Computed values

| Compound | Space group | Method | Intensity reflection coefficient at 450 nm [%] | Intensity reflection coefficient at 550 nm [%] | Intensity reflection coefficient at 633 nm [%] | Intensity reflection coefficient at 650 nm [%] |
|---|---|---|---|---|---|---|
| ErVB4 | Pbam | r2SCAN | 45 | 47 | 47 | 48 |